* otherwise hydrogen-covered silicon (110) surface, reaction SnCl2(g) → SnCl2* (addition to dangling bonds; the Sn atom bridges the two sites) at two bonded surface atoms (bare Si and bare Si), cell cross-section 1.25 nm² parallel to the surface: HSE06-D3(BJ)//r²SCAN+rVV10 (remark: not checked against measurements; one of the step's bonds has already formed) adsorption energy before reaction (negative if bound) -1.18 eV
* otherwise H-saturated Si(001)(2×1), reaction SiH3Cl(g) → SiH3* + Cl* (dissociative adsorption; SiH3 goes to the Ge atom and Cl to the Si atom) at the two atoms of one dimer (bare Si and bare Ge), cell cross-section 2.36 nm² parallel to the surface: ωB97M-V//r²SCAN+rVV10 with a CCSD(T) cluster correction (remark: not checked against measurements) adsorption energy before reaction (negative if bound) -0.46 eV, reaction energy (from the separated reactants to the product) -2.25 eV
* β-Si3N4(0001) with 6.0 NH2 and 6.0 NH per nm², etch step (*N)2(*NH)Si(OH) + HF(g) → (*N)2SiF(OH)···*NH2 (HF adding across the Si-N back bond (to *NH)), 1.50 nm² cell: HSE06-D3(BJ)//r²SCAN+rVV10 with a ωB97M-V cluster correction (remark: not checked against measurements) adsorption energy before reaction (negative if bound) -0.65 eV, reaction energy (from the separated reactants to the product) 0.47 eV
* (2×1) phase of Cl-covered Ge(001), reaction H2(g) + Cl* → H* + HCl(g) (exchange with a surface group; the two bonds swap partners) at a surface Ge atom, cell cross-section 2.56 nm² parallel to the surface: ωB97M-V//r²SCAN+rVV10 (remark: not checked against measurements) adsorption energy before reaction (negative if bound) -0.04 eV, reaction energy (from the separated reactants to the separated products) 0.45 eV, reaction energy (from the separated reactants to the adsorbed products, before desorption) 0.31 eV, desorption energy of the gaseous product 0.14 eV
* hydroxylated (0001) surface of α-quartz SiO2 with 9.7 geminal Si-OH groups per nm², etch step (*O)2SiF2 + Cl2(g) → (*O)SiClF2 + *OCl (Cl2 breaking the Si-O back bond), computational cell spanning 1.44 nm² in the surface plane: HSE06-D3(BJ)//r²SCAN+rVV10 with a ωB97M-V cluster correction (remark: not checked against measurements) adsorption energy before reaction (negative if bound) -0.32 eV
* OH-terminated α-Al2O3(0001) with a bridging-OH coverage of 15.3 per nm², reaction O-H* + HfI4 → O-HfI3* + HI (first ligand exchange), cell cross-section 1.37 nm² parallel to the surface: RPBE//r²SCAN+rVV10 (remark: not checked against measurements; a more strongly bound state lies off this path) adsorption energy before reaction (negative if bound) -0.12 eV